| compound | space group | functional | result |
|---|---|---|---|
| Y2CoPt | Pmc21 | DFT (r2SCAN) | Fermi-level density of states 0.59 per eV per atom |
| U2Ta3Ge4 | Pnma | DFT (r2SCAN) | N_6d(EF) of U in states/(eV·U atom) 0.24; N_5f(EF) of U in states/(eV·U atom) 1.60; N_5d(EF) of Ta in states/(eV·Ta atom) 0.42; N_4s(EF) of Ge in states/(eV·Ge atom) 0.007; N_4p(EF) of Ge in states/(eV·Ge atom) 0.079 |